Calculated properties

compound & system & method & remark & result \\
\hline
β-Si$_{3}$N$_{4}$(0001) (6.0 NH$_{2}$/nm², 6.0 NH/nm²) & B atom (bonded to 3 F, and to N of the surface) of intact adsorbed BF3, coverage 0.67 per nm² & HSE06 ΔSCF on r2SCAN+rVV10 geometries & not checked against measurements & core-level B 1s binding-energy shift (relative to B bonded to 3 F in gaseous BF3) -5.34 eV \\
shorted FeCAP made of (001)-oriented Pca21 Hf$_{0.5}$Zr$_{0.5}$O$_{2}$ and (111)-oriented, titanium-terminated TiN electrodes & 8 cation planes thick, ordered alloy, rock-salt TiN strained to fit the film, abrupt single-domain model, polarization counted from cubic fluorite, with 1/2 N added for each outermost cation at its top interface, polarized away from the top interface & PBEsol on r2SCAN+rVV10 geometries & the same calculation in HSE06 missed its lab check; the film became distorted at an interface & electron barrier (interface that the polarization points away from) 0.97 eV; electron barrier (interface that the polarization points toward) 0.40 eV; hole barrier (interface that the polarization points away from) 3.03 eV; hole barrier (interface that the polarization points toward) 3.61 eV \\
Ru(0001)-(2×2) with 0.25 ML of O in hcp sites & C atom (bonded to O and 2 C; one of 2 alike) of intact adsorbed acetylacetone (enol), coverage 0.99 per nm² & r2SCAN ΔSCF on r2SCAN+rVV10 geometries & not checked against measurements & core-level C 1s binding-energy shift (relative to C bonded to O and 2 C in gaseous Hacac, 1.25, 1.43 and 1.50 Å from its heavy neighbours, after adding the adsorbate-free surface's work function) -1.79 eV; initial-state part of the C 1s shift (relative to C bonded to O and 2 C in gaseous Hacac, 1.25, 1.43 and 1.50 Å from its heavy neighbours, after adding the adsorbate-free surface's work function) 1.63 eV; final-state (screening) part of the C 1s shift (relative to C bonded to O and 2 C in gaseous Hacac, 1.25, 1.43 and 1.50 Å from its heavy neighbours, after adding the adsorbate-free surface's work function) -3.42 eV \\
CH$_{2}$CH(a) → CH$_{2}$(a) + CH(a) on the rhodium (111) surface & - & optB88-vdW//rev-vdW-DF2 & not checked against measurements & reaction energy (each species adsorbed separately) -0.21 eV \\